DFT results

Q: What does PBEsol give for orthorhombic HfSi$_2$O$_6$ (space group C222) (-1.6% biaxial strain parallel to (100))?
A: The volume is 16.7 Å³/atom.

Task: estimate the optB88-vdW result for SiC5 (space group P3m1).
Answer: volume 7.3 Å³/atom